- AlNi2Sr2 in Immm: DFT-PBEsol volume per atom 22.4 Å^3/atom
- VZrSi2O7 in C2, ferromagnetic configuration: DFT-r2SCAN conduction-band effective mass 2.13 mₑ
- CoMn3V2Ge2 in R3m: MACE-MPA-0 (machine-learned potential) single-crystal elastic constant C44 74.36 GPa, polycrystalline Poisson's ratio ν (Hill average) 0.315, polycrystalline P-wave velocity 6.047 km/s, transverse sound velocity vt of the polycrystalline aggregate 3.146 km/s, Debye temperature ΘD from the average sound velocity 458.9 K
- NiPd2Sc in P4/mmm, AFM stacking of FM (100) layers: DFT-PBEsol density of states N(E) averaged over approximately EF ± 0.4 eV 0.951 states/eV per atom, maximum atom-resolved spin moment 0.000 Bohr magnetons, total energy relative to the FM-initialised calculation 0.37 meV per Ni atom
- epsilon carbide (Fe3C), -2.25% isotropic strain within the (0001) plane: DFT-PBEsol a 4.478 Å, c-axis lattice parameter 4.347 Å, ρ 7.898 g/cc, nearest-neighbor distance averaged over all atoms 1.875 Å, shortest Fe–X distance (X in the first shell) 1.875 Å, maximum distance from Fe to its first-shell neighbors 1.875 Å [measured: unstrained Fe3C (cohenite, Pnma): density 7.68 g/cm³ (calculated from X-ray cell); unstrained Fe3C (ε, P6322): a = 4.77, c = 4.35 Å]
- ordered Mo0.5W0.5B2 in R3m: DFT-PBEsol volume per atom 9.0 Å^3/atom
- C4OS5 in Pc, pressurized to 8 GPa: HSE12s conduction-band effective mass 1.28 mₑ
- Bi2GeO5 in Cmc21: B3PW91 calculated bandgap 4.05 eV [measured: Bi2GeO5 (orthorhombic, Cmc21): optical gap 3.35 eV (powder, nanostructure, from absorption edge near 370 nm, nanosheet microflowers, UV-vis diffuse reflectance)]